First-principles data

gaseous SnF2Br⁺ (singlet, cation of: bromodifluorotin) was studied in ωB97X-D3(BJ), where its centre-to-ligand Sn–F distance equals 1.849 Å, its d(Sn–Br) equals 2.332 Å, its angle Br-Sn-F equals 125 degrees and its F–Sn–F angle equals 110 degrees. Within optB88-vdW//r2SCAN+rVV10, the reaction MoCl5 → MoCl4* + Cl* at a full inhibitor layer of trimethoxy(propyl)silane (bound by Si(nPr)(OMe)3 + H* → SiC5H13O2* + CH4O; 2.3 per nm²) on hydroxylated m-ZrO₂(1̄11), bridging OH coverage 4.5 nm⁻² (1.33 nm² surface unit cell) (remark: not checked against measurements; a surface atom is drawn up, over an unknown barrier; other bonds change too) is found to have a reaction energy before product desorption, relative to the separated reactants of -0.20 eV. the ligand-exchange equilibrium [Cu(H₂O)₆]²⁺ + C₂H₈N₂ ⇌ [Cu(C₂H₈N₂)(H₂O)₃]²⁺ + 3 H₂O in water (ligand, in any protonation state: ethylenediamine) was studied in PBE0-D3(BJ)/SMD//B3LYP-D4 with 12 explicit outer waters (remark: the same calculation in ωB97M-V/SMD missed its lab check; the method's mean absolute error on like measurements is 2.2 log units; a structure keeps a stray imaginary mode), where its log10 of the stability constant at 25 °C equals 17.1. A Ga atom (bonded to 4 O; 3.13 Å from the defect) at interstitial H (charge +1; as a hydroxyl; nearest metals Ga at 2.2 Å, Zn at 2.4 Å, Zn at 2.5 Å, Zn at 2.6 Å and Ga at 2.7 Å) in amorphous GaZnO_x (Ga/Zn = 1/1) was studied in DFT-r2SCAN (remark: such values missed their lab check; a learned potential made the glass), where its ⁷¹Ga NMR quadrupolar coupling parameter C_Q equals -12.0 MHz and its η_Q equals 0.80. Slip by 1/2[1-11] on (110) in CoAl [Pm-3m] (under 2% compressive biaxial strain in the plane) was studied in PBEsol on r2SCAN geometries (remark: not checked against measurements), where its unstable SFE with both in-plane and out-of-plane relaxation equals 1291 mJ/m². Rh_Mo at the unstable stacking fault along the 1/2[11̄1] slip path on (110) in molybdenum [No. 229] was studied in RPBE on r2SCAN geometries (remark: not checked against measurements), where its E_seg at the site nearest the fault plane, negative for binding equals -0.755 eV. Within HSE06 on r2SCAN geometries, In-site-doped InAs (F-43m) with 5.6×10²⁰ Mg atoms per cm³ (3.12% of that sublattice) (ordered neutral dopants, r2SCAN+rVV10 lattice parameters of the pristine host, spin-orbit coupling neglected) (remark: this method missed its lab check) is found to have a Burstein–Moss shift of the undoped host at the same hole concentration in the rigid-band approximation of 0.387 eV, an optical m* (undoped host, RBA, same hole density p) of 0.450 m_0 and an unscreened free-carrier plasma energy from rigid emptying of the undoped host's valence bands to the same hole concentration of 1.30 eV. Within HSE06 ΔSCF on r2SCAN+rVV10 geometries, a C atom (in C2H6Ga; bonded to 3 H and Ga; C-Ga 1.96 Å) of reacted GaMe3 (split into C2H6Ga (on O) and CH3 (on Ga)) on clean a-InGaZnO₄ slab (at a coverage of 0.86/nm²) (remark: not checked against measurements; one small patch, and a learned potential made the glass; other products may be lower) is found to have a C 1s core-level shift relative to C bonded to 3 H and Ga in gas-phase GaMe3 of -0.02 eV. Within DFT-r2SCAN, S substituting for Rh at an intrinsic stacking fault (ISF) on (111) in rhodium metal [No. 225] (remark: this method missed its lab check; a lower structure may be missing) is found to have a change in fault energy per 1% of sites, estimated for a dilute random solid solution of -11.3 mJ/m². Within HSE06-D3(BJ)//r2SCAN+rVV10, the reaction Cl* + H* → HCl(g) (recombinative desorption) at the two atoms of one dimer (Si-Cl and Si-H) on otherwise H-covered Si(001)-2×1 (2.36 nm² cell) (remark: not checked against measurements) is found to have a ΔE to the non-interacting products (reaction energy) of 3.02 eV. A C atom (bonded to H, 2 C and Ir; C-C 1.44 to 1.53 Å, C-Ir 2.11 Å; one of 4 alike) of gaseous (1,5-cyclooctadiene)(ethylcyclopentadienyl)iridium (Ir(EtCp)(cod)) (isolated gas-phase molecule) was studied in r2SCAN ΔSCF on r2SCAN+rVV10 geometries (remark: its lab check passed, but lacked some of these elements), where its C 1s ionization potential (IP, relative to vacuum, aligned to one experimental line) equals 289.30 eV, its C 1s BE shift from C with 4 bonded H neighbors in CH₄ vapor equals -1.54 eV, its initial-state C 1s chemical shift referenced to C bonded to 4 H atoms in the free CH₄ molecule equals 0.39 eV and its final-state contribution to the C 1s core-level shift relative to C bonded to 4 H in gas-phase CH₄ equals -1.93 eV. Within ωB97X-D3(BJ), gaseous In(NH2) (name: amidoindium) is found to have a zero-point energy of 0.623 eV. Ge–Si bond oxidation in GeH₂(SiH₃)-SiH₃ (SiGe model cluster) by aqueous HO₂⁻ (2 extra explicit H2O, [etchant] = 1 M, multistep oxidation pathway) was studied in ωB97M-V/C-PCM//B3LYP-D4 (remark: this method missed its lab check; the change with temperature is unreliable; ωB97M-V's barriers for Ge and SiGe are far above those from measured etch rates), where its log10 of the per-bond transition state theory rate in s⁻¹ at 80 °C in 1 M etchant equals 5.8. An In atom (bonded to 5 O; to 4 O without the defect; 3.15 Å from the defect) at interstitial H (charge -1; as H on metal; nearest metals In at 1.8 Å, In at 2.2 Å, Zn at 2.4 Å, In at 2.5 Å and In at 3.1 Å) in amorphous In-Ga-Zn oxide (In:Ga:Zn = 4:2:3) was studied in LAK on r2SCAN geometries (remark: such values missed their lab check, which had only other elements; a learned potential made the glass; usually not the lowest form at this charge), where its C_Q(¹¹⁵In) equals -239 MHz. Interstitial N in Al2Y [Fd-3m] was studied in RPBE + defect scattering theory (remark: not checked against measurements), where its dilute-limit defect resistivity per at.% equals 30.8 μΩ cm per at.%. Within RPBE//r2SCAN+rVV10, the reaction H* + H* → H2(g) (recombinative desorption) at neighbouring atoms of two dimers in one row (Si-H and Si-H) on otherwise clean Si₀.₇₅Ge₀.₂₅ (001) surface with its 2×1 reconstruction (surface cell area 2.41 nm²) (remark: r2SCAN+rVV10 missed its lab check on barriers; one random arrangement of the alloy) is found to have an energy barrier of 1.80 eV and an E_a,rev (from adsorbed products) of 0.38 eV. the Σ7 (21-30)[0001] symmetric tilt grain boundary in AlB2-type TiB2 was studied in DFT-r2SCAN (remark: not checked against measurements), where its separation work equals 5.80 J/m^2. Within r2SCAN+rVV10, wurtzite Al0.75Sc0.25N with Mg on 4.17% of the cation sites and Hf on 4.17% of the cation sites (stress-free, one quasi-random Al32Sc12Hf2Mg2N48 cell) is found to have a density of 3.739 g/cc, an ω_eff,⊥ of the polar phonons (⊥ c) of 614 cm-1 and an effective polar phonon frequency for E ∥ c of 498 cm-1. gaseous HfFCl (name: chlorofluorohafnium) was studied in ωB97M-V//ωB97X-D3(BJ), where its multiplicity of the most stable spin state equals 1. Within DFT-r2SCAN, vacancy-mediated Cu diffusion in zirconium carbide [No. 225] (substitutional on the C site, paired with V_C) (remark: not checked against measurements) is found to have an E_b(solute–vacancy), with E_b > 0 for attraction of 0.12 eV. An H atom (of a hydroxyl; nearest O at 0.968 and 2.65 Å; its O has Zn at 1.99 Å (which has 4 O), Zn at 2.09 Å (4 O), Zn at 2.10 Å (4 O)) at interstitial H (charge +1; as a hydroxyl; nearest metals Zn at 2.4 Å, Zn at 2.6 Å, Zn at 2.6 Å, Zn at 3.0 Å and Ga at 3.0 Å) in amorphous GaZnO_x (Ga/Zn = 1/5) was studied in LAK on r2SCAN geometries (remark: such values missed their lab check, which had only other elements; a learned potential made the glass), where its C_Q(²H) equals 0.298 MHz and its η_Q equals 0.01. Within LAK + Boltzmann transport with a constant relaxation time, Lu3SnC [Pm-3m] (r2SCAN structure) (remark: the same calculation in r2SCAN missed its lab check on Hall coefficients for a constant mean free path) is found to have an ordinary Hall effect (OHE) coefficient at 295 K (weak field, negative for electrons) of -6.63 ×10⁻¹⁰ m³/C. Within r2SCAN with semicore states, an O atom (bonded to 4 In at 2.10 to 2.31 Å) in amorphous InZnO_x (In/Zn = 1/1) (defect-free, melt-quenched sample 3) (remark: such values missed their lab check; a learned potential made the glass) is found to have a ¹⁷O quadrupole coupling C_Q (eQV_zz/h) of 5.70 MHz. the polar dissociation of an isolated CHF₂CF₂CHF₂ molecule to CHF₂CF₂⁻ and CHF₂⁺ by electron impact (parent molecule: 1,1,2,2,3,3-hexafluoropropane) was studied in ωB97M-V//ωB97X-D3(BJ) (remark: not checked against measurements), where its 0 K thermochemical threshold energy equals 10.92 eV. Within rev-vdW-DF2, the reaction AlH(Me-amd)* → Al(Me-amd)* + H* on Al/Rh-terminated RhAl(110) (Me-amd: N,N'-dimethylacetamidinate) (remark: this method missed its lab check) is found to have a barrier height from the adsorbed reactant to the transition state of 0.05 eV. Within binary-encounter-Bethe (BEB) theory on Hartree-Fock orbitals with an ωB97M-V threshold, gaseous PCl2(NCO) (name: dichloro(isocyanato)phosphine) (remark: not checked against measurements) is found to have a total electron impact ionisation cross-section at 12 eV of 0.258 Å², a total electron impact ionisation cross-section at 15 eV of 1.25 Å², a total electron impact ionisation cross-section at 20 eV of 3.79 Å², a total electron impact ionisation cross-section at 30 eV of 7.86 Å², a total electron impact ionisation cross-section at 50 eV of 11.5 Å² and a total electron impact ionisation cross-section at 70 eV of 12.4 Å². An O atom (bonded to 4 In; 3.82 Å from the defect) at an O vacancy (charge +2; the missing O was bonded to 3 In; nearest metals In at 2.2 Å, In at 2.2 Å, In at 2.8 Å, In at 3.3 Å and In at 3.6 Å) in amorphous InZnO_x (In/Zn = 2/1) was studied in LAK on r2SCAN geometries (remark: such values missed their lab check; a learned potential made the glass; includes a lasting rearrangement of the glass), where its ¹⁷O quadrupole coupling C_Q (eQV_zz/h) equals 2.66 MHz. Within optB88-vdW//rev-vdW-DF2, CHCHCHC on Si-terminated tetragonal WSi₂(112) (remark: the same calculation in rev-vdW-DF2 missed its lab check) is found to have a formation energy relative to CH₄(g) and H₂(g) of 4.25 eV. Within RPBE, the Σ37 (743)[-111] symmetric tilt grain boundary in bcc Nb (remark: not checked against measurements; may depend on the cell's size) is found to have a separation work of 3.65 J/m^2. the oxygen–phosphorus neutral-atom pair in isolation (lowest-energy state found, classical scattering from the repulsive branch, P incident on O at rest, as a function of laboratory energy) was studied in scalar-relativistic r2SCAN (remark: not checked against measurements), where its cross-section for nuclear stopping at an energy of 294 eV equals 266 eV Å², its cross-section for nuclear stopping at an energy of 881 eV equals 445 eV Å², its cross-section for nuclear stopping at an energy of 2936 eV equals 611 eV Å² and its cross-section for nuclear stopping at an energy of 8808 eV equals 726 eV Å². Within DFT (LDA), wurtzite AlN with Mg on 8.33% of the cation sites and Ta on 4.17% of the cation sites (stress-free, one quasi-random Al42Mg4Ta2N48 cell, single domain) (remark: not checked against measurements) is found to have a piezoelectric stress constant e33 of 1.87 C m⁻², a piezoelectric stress constant e31 of -0.66 C m⁻², a piezoelectric stress constant e15 of -0.34 C m⁻² and an effective piezoelectric stress coefficient e31,f of a clamped film of -1.37 C m⁻². An H atom (neighbours Zn at 1.80 Å (which has 3 O), Zn at 1.87 Å (4 O); nearest O at 2.13 and 2.31 Å) with the most spin in its sphere at an O vacancy holding two H (charge +1; as two H on metals; the missing O was bonded to 2 In and 2 Zn; nearest metals Zn at 2.0 Å, In at 2.0 Å, Zn at 2.2 Å, In at 2.9 Å and Ga at 3.0 Å) in amorphous 1:1:4 indium-gallium-zinc oxide was studied in HSE06 on r2SCAN geometries (remark: a learned potential made the glass; the structure isn't a minimum in HSE06; this form is never the stable one in HSE06), where its ¹H isotropic hyperfine coupling constant equals 826 MHz, its smallest-magnitude eigenvalue of the ¹H hyperfine matrix equals 822 MHz, its principal hyperfine parameter A_ii of ¹H (second largest in magnitude) equals 827 MHz and its A_max(¹H) (hyperfine principal value of largest magnitude) equals 829 MHz.